{"formula": "(010) WLa2N4 surface", "sg": "Fddd", "case": "film thickness 10.6 Å", "xc": "MACE-MPA-0+D3(BJ) (machine-learned potential)", "surface energy per unit area [J m⁻²]": 1.36}
{"formula": "(11-20) TlAsTe2 surface", "sg": "R3m", "case": "film thickness 10.4 Å", "xc": "BEEF-vdW", "remark": "doubtful: it includes the strain energy of another functional's geometry", "surface energy per unit area [J m⁻²]": 0.22}
{"formula": "(10-10) SnPd2Ca surface", "sg": "P63/mmc", "case": "film thickness 7.9 Å", "xc": "vdW-DF-C09", "remark": "doubtful: it includes the strain energy of another functional's geometry", "surface energy per unit area [J m⁻²]": 1.44}
{"formula": "(11-20) NiCo2VSi5 surface", "sg": "P3m1", "case": "film thickness 7.5 Å", "xc": "r2SCAN meta-GGA", "surface energy per unit area [J m⁻²]": 2.10}
{"formula": "(010) ordered GeS0.5Te0.5 surface", "sg": "P21/m", "case": "film thickness 8.0 Å", "xc": "DFT-LDA", "remark": "doubtful: it includes the strain energy of another functional's geometry", "surface energy per unit area [J m⁻²]": 0.38}
{"formula": "(101) FeTa5 surface", "sg": "P4/mmm", "case": "film thickness 12.1 Å", "xc": "HSE06 hybrid DFT", "remark": "doubtful: it includes the strain energy of another functional's geometry", "surface energy per unit area [J m⁻²]": 2.90}
{"formula": "(100) Ca2CdAsBi surface", "sg": "Cmc21", "case": "film thickness 6.7 Å", "xc": "r2SCAN meta-GGA", "surface energy per unit area [J m⁻²]": 0.76}
{"formula": "(100) BeP2 surface", "sg": "P21/c", "case": "film thickness 7.9 Å", "xc": "r2SCAN meta-GGA", "surface energy per unit area [J m⁻²]": 0.79}
{"formula": "(100) Cu2Ni3Co surface", "sg": "Pmn21", "case": "film thickness 6.2 Å", "xc": "PET-OMat-S (machine-learned potential)", "surface energy per unit area [J m⁻²]": 2.16}
{"formula": "(100) Sr4SbBr5 surface", "sg": "C2/m", "case": "film thickness 9.2 Å", "xc": "PET-OMat-S (machine-learned potential)", "surface energy per unit area [J m⁻²]": 0.12}
{"formula": "Ca4Sb2N", "sg": "I4/mmm", "case": "(100) surface, 4.7 Å film", "xc": "DFT-LDA", "remark": "doubtful: it includes the strain energy of another functional's geometry", "surface energy per unit area [J m⁻²]": 0.80}
{"formula": "(010) Zn2Pb3S5 surface", "sg": "C2/m", "case": "film thickness 8.2 Å", "xc": "r2SCAN meta-GGA", "surface energy per unit area [J m⁻²]": 0.20}
{"formula": "Mo2Co3Si4", "sg": "Imm2", "case": "(010) surface, 5.8 Å film", "xc": "DFT (PBEsol)", "surface energy per unit area [J m⁻²]": 2.67}
{"formula": "Y2ScIn2", "sg": "P4/mbm", "case": "(100) surface, 7.8 Å film", "xc": "r²SCAN+D3(BJ)", "surface energy per unit area [J m⁻²]": 1.58}
{"formula": "(11-20) Mo5Ta surface", "sg": "P-3m1", "case": "film thickness 8.9 Å", "xc": "HSE06 hybrid DFT", "remark": "doubtful: it includes the strain energy of another functional's geometry", "surface energy per unit area [J m⁻²]": 3.23}
{"formula": "(10-11) Co6Nb2Ta5 surface", "sg": "R-3m", "case": "film thickness 8.4 Å", "xc": "r²SCAN+rVV10", "remark": "doubtful: it includes the strain energy of another functional's geometry", "surface energy per unit area [J m⁻²]": 3.49}